DFT results

HISS run on oxygen interstitial near the heterointerface of an amorphous HfO2 film on amorphous InGaZn4O7, a-HfO2 side, 2.4 Å from interface 1, nearest neighbors 3 Hf and 1 O (q = +2), 4 Hf (q = -2) (remark: one site in one model; a metastable level in HSE06; the glass itself may hold the carrier; the defect moves or rebonds away from this site; its depth differs with its charge; the same calculation in HSE06 missed its lab check) finished: (+1/0) charge transition level above the a-InGaZn4O7 VBM = 0.86 eV
TASK run on near-interface N_O plus H in an a-Al2O3/a-InGaZn4O7 stack, 2.2 angstroms inside the InGaZn4O7 (amorphous) from interface 1 (remark: one site in one model; a metastable level in HSE06; the glass itself may hold the carrier; the passivant doesn't stay bonded at the defect; includes a wider rearrangement of the stack; an unsure charge correction; the same calculation in HSE06 missed its lab check) finished: (+4/+3) charge transition level above the a-InGaZn4O7 VBM = 0.80 eV